Simulation summary

Task: estimate the RPA@r2SCAN on r2SCAN+rVV10 geometries result for m-phase HfO₂ with P21/c symmetry (in-plane lattice fixed to the polar phase's (001) plane at +2% biaxial strain, most stable orientation of this phase) (remark: not checked against measurements).
Answer: energy relative to the polar Pca21 film -79.7 meV per formula unit

Task: estimate the r2SCAN+rVV10 result for t-ZrO₂ (P42/nmc) (in-plane lattice fixed to the polar phase's (111) plane at -1% biaxial strain, most stable orientation of this phase) (remark: this method missed its lab check).
Answer: energy relative to the polar Pca21 film 22.6 meV per formula unit